Simulation summary

In$_{4}$Al$_{3}$As$_{4}$P$_{3}$ in R3m, no. 160, under an applied pressure of 1.5 GPa / MACE-MPA-0 (machine-learned potential) / V/N: 25.0 Å3/atom
ScHfN in P$\bar{6}$m2, no. 187, under an applied pressure of 2.5 GPa / r2SCAN / a: 3.146 Å / cell parameter along the c axis: 10.61 Å / theoretical density: 8.670 g cm⁻³ / mean nearest-neighbor separation: 2.359 Å / min. N–1NN distance: 2.185 Å / maximum first-shell N–neighbour separation r$_{max}$: 2.272 Å
Ag$_{2}$Li$_{2}$TiS$_{4}$ in Cm, no. 8 / PET-OMat-S (machine-learned potential) / bulk modulus B$_{0}$: 32 GPa
PtIn$_{4}$ in Im$\bar{3}$m, no. 229 / HSEsol (remark: doubtful) / Debye temperature from elastic constants: 201.6 K